Calculations on the initial uptake of bis(ethylcyclopentadienyl)ruthenium after the inhibitor pyrrole (100 Pa; a full layer wherever it stays) on bare TiN(100) versus methylated amorphous SiO2 (a model of SiOCH), with 2.8 Si-CH3 and 1.4 OH per nm² (p_precursor = 10 Pa) with transition-state theory on r2SCAN+rVV10 (no better than guessing on published processes) (remark: this method missed its lab check on sticking probabilities; first steps on ideal surfaces, not a film's selectivity; one patch of a glass that a learned potential made; the limits are for a further step that takes 1 s or no time; the slab may have a lower form; this approach missed its lab check on selectivity; uptake on SiOCH may be too high; uptake on TiN(100) is rough) yield a lower limit of log10(uptake rate on TiN(100) / uptake rate on SiOCH) at 150 °C of -17.1, a lower limit of log10(uptake rate on TiN(100) / uptake rate on SiOCH) at 250 °C of -13.9, a lower limit of log10(uptake rate on TiN(100) / uptake rate on SiOCH) at 350 °C of -14.5, an upper bound of the log10 uptake-rate ratio of TiN(100) to SiOCH at 150 °C of -5.9, an upper bound of the log10 uptake-rate ratio of TiN(100) to SiOCH at 250 °C of -5.6 and an upper bound of the log10 uptake-rate ratio of TiN(100) to SiOCH at 350 °C of -5.4.